Calculated properties

BaCe2O4 [Pnma] was studied in r2SCAN+U, where its electron band mass equals 0.81 m0.